First-principles data

GFN1-xTB (tight binding) predicts that ordered Si0.5Ge0.125Sn0.375 (space group P3m1) has a volume of 26.1 Å³ per atom.

HSE06 predicts that TiCoGe (space group P63mc) has a volume of 13.6 Å³ per atom.